Relaxed structures from a DFT study of the gas-phase ligand exchange TaH3I2 + AlH3 → TaH4I + AlH2I

They can include metastable forms and fragments. Learned potentials proposed many of the starting structures.

A free molecule (4 H, 1 I and 1 Ta atoms, singlet), relaxed in ωB97X-D3(BJ):
6
pbc="F F F"
Ta -0.087 0 -0.048
H 0.097 1.15 1.264
H 0.048 -1.055 1.347
H 1.176 1.054 -0.66
H 1.128 -1.151 -0.577
I -2.362 0.002 -1.326

The products' complex (1 Al, 6 H, 2 I and 1 Ta atoms, singlet), relaxed in ωB97X-D3(BJ):
10
pbc="F F F"
Ta 0.862 -0.206 -0.016
H 2.113 -0.095 1.196
H -0.321 1.121 -0.777
H 0.995 1.368 0.727
I -1.29 -1.828 -1.208
I 2.45 -0.439 -2.082
Al -1.705 0.423 -0.117
H -3.077 1.16 -0.008
H -0.707 0.024 1.165
H 0.681 -1.527 1.12

The reactants' complex (1 Al, 6 H, 2 I and 1 Ta atoms, singlet), relaxed in ωB97X-D3(BJ):
10
pbc="F F F"
Ta -0.499 -0.604 -0.222
H -1.47 -0.164 1.157
H -0.694 0.255 -1.726
H -0.536 1.311 0.047
I -2.75 -1.722 -0.992
I 1.046 -2.758 -0.12
Al 1.094 1.231 0.474
H 2.05 2.389 0.9
H 0.586 -0.129 1.332
H 1.173 0.189 -0.85
